{"formula": "LuTc2SiC", "sg": "#63", "case": "dilute solid solution of gallium", "xc": "DFT-r2SCAN", "heat of solution of Ga on Si's site [eV]": -0.07, "heat of solution of Ga on Si's site at saturation [eV]": 0.24, "change of volume by one atom of Ga on Si's site [Å³]": 1.7}